First-principles data

* Ta2Au in Fmmm: r2SCAN meta-GGA ε<sub>1</sub> at 633 nm -2.1, imaginary relative permittivity (2nk) at 633 nm 24
* hexagonal Gd<sub>3</sub>RhAl<sub>3</sub>Ge<sub>2</sub> in P-62m, #189: r2SCAN meta-GGA ε<sub>1</sub> at 633 nm 8.5, imaginary relative permittivity (2nk) at 633 nm 20
* CaRh4In6 in I-42m: r2SCAN meta-GGA ε<sub>1</sub> at 633 nm -4.7, imaginary relative permittivity (2nk) at 633 nm 16
* tetragonal VCuGe<sub>2</sub> in P4/nmm, #129: r2SCAN meta-GGA ε<sub>1</sub> at 633 nm 8.7, imaginary relative permittivity (2nk) at 633 nm 29
* rhombohedral BaAu<sub>3</sub> in R-3m, #166: r2SCAN meta-GGA ε<sub>1</sub> at 633 nm -6.8, imaginary relative permittivity (2nk) at 633 nm 8.7
* monoclinic LaPtCuSn<sub>2</sub> in P2<sub>1</sub>/m, #11: r2SCAN meta-GGA ε<sub>1</sub> at 633 nm 0.41, imaginary relative permittivity (2nk) at 633 nm 16
* ZrTi2AgN in P4/mmm: r2SCAN meta-GGA ε<sub>1</sub> at 633 nm 1.1, imaginary relative permittivity (2nk) at 633 nm 20
* tetragonal BaPd<sub>4</sub>Ge<sub>4</sub> in I4/m, #87: r2SCAN meta-GGA ε<sub>1</sub> at 633 nm -9.9, imaginary relative permittivity (2nk) at 633 nm 24
* tetragonal Ce<sub>2</sub>PbH<sub>2</sub> in I4/mmm, #139: r2SCAN meta-GGA ε<sub>1</sub> at 633 nm 6.6, imaginary relative permittivity (2nk) at 633 nm 17
* ZrCo6Ge6 in Immm: r2SCAN meta-GGA ε<sub>1</sub> at 633 nm 6.7, imaginary relative permittivity (2nk) at 633 nm 14
* orthorhombic LuIrH<sub>3</sub> in Cmcm, #63: r2SCAN meta-GGA ε<sub>1</sub> at 633 nm 6.7, imaginary relative permittivity (2nk) at 633 nm 2.5
* ScTaPd6 in P4/mmm: r2SCAN meta-GGA ε<sub>1</sub> at 633 nm 22, imaginary relative permittivity (2nk) at 633 nm 39
* tetragonal MgZr<sub>2</sub>Nb in P4/mmm, #123: r2SCAN meta-GGA ε<sub>1</sub> at 633 nm 4.0, imaginary relative permittivity (2nk) at 633 nm 17
* orthorhombic ScZn<sub>2</sub>In in Ama2, #40: r2SCAN meta-GGA ε<sub>1</sub> at 633 nm -2.8, imaginary relative permittivity (2nk) at 633 nm 21
* cubic La<sub>3</sub>MgO in Pm-3m, #221: r2SCAN+rVV10 ε<sub>1</sub> at 633 nm -13, imaginary relative permittivity (2nk) at 633 nm 21
* CaPd4Sn12 in Im-3: r2SCAN meta-GGA ε<sub>1</sub> at 633 nm -8.9, imaginary relative permittivity (2nk) at 633 nm 30